rVV10 gives CS₁₄ [R3̄m] a lowest optical phonon frequency at Γ (imaginary shown as negative) of 34.97 cm⁻¹.
PBEsol gives Ta₅W₄Ni [P4/mmm] a lowest optical phonon frequency at Γ (imaginary shown as negative) of 40.71 cm⁻¹.
AM05 gives CaO₂ (calcium dioxide) [I4₁/amd] (remark: doubtful) a DOS within ~0.2 eV of EF of 0.391 states/eV per atom.
r2SCAN gives ZrTe3Se [Ama2] a Debye temperature from elastic wave velocities of 210.4 K.
rVV10 predicts that CAuClSe [Cmcm] (-1% biaxial strain in the (010) plane) has a volume per atom of 25.5 Å3/atom.
MACE-MPA-0+D3(BJ) (machine-learned potential) predicts that CaBi₂ZrO₆ [R3] has a lowest optical phonon frequency at Γ (imaginary shown as negative) of 78.49 cm⁻¹.
optB88-vdW gives hcp elemental cadmium [P6₃/mmc] (at 3 GPa) (remark: doubtful) a mean Fermi velocity ⟨vF⟩ of 11.80 10⁵ m/s.
BEEF-vdW gives Ga3BN2Sb2 [Pm] a DOS within ~0.2 eV of EF of 0.243 states/eV per atom.
r2SCAN predicts that FrK₂Cu₃Sb₂ [R3̄m] has a direction-averaged hole mass mh (harmonic mean) of 0.604 m0.
r2SCAN predicts that Ba₄Hf₃O₁₀ [I4/mmm] has a lattice parameter a of 4.162 angstrom, a unit-cell parameter c of 30.10 angstrom, a crystal density of 7.930 g/cm³ and an average nearest-neighbor distance of 2.247 angstrom.
PBEsol gives U₂Ir₂Ga [P4/mbm] a DOS within ~0.2 eV of EF of 1.879 states/eV per atom, a spin polarization P close to the Fermi level of 30.39 % and a largest on-site spin moment of 0.311 μ_B.
rev-vdW-DF2 predicts that Sc₄Bi₂SeS [I4̄m2] has a DOS within ~0.2 eV of EF of 0.541 states/eV per atom.